Computed values

According to r2SCAN, HLaPdSb (P3m1, no. 156) has a formation energy of -0.99 eV per atom.